Simulation summary

| Compound | Space group | Method | Result |
|---|---|---|---|
| ilmenite-type CaPbO3 | #148 | r2SCAN+U | ρ 6.78 g cm⁻³; energy above the lowest-energy combination of other phases -20 meV atom⁻¹ |
| Nb2Te4O13 | #2 | r2SCAN with the gap of HSE06, with independent particles | max. principal optical refractive index extrapolated to zero photon energy 2.24; single-oscillator energy E0 7.3 eV |
| Ca9Mg4Ni | #194 | r2SCAN | formation energy -0.06 eV/atom |
| Ba8Ti3Nb4O24 | #156 | r2SCAN | atomic volume 14.1 A^3/atom |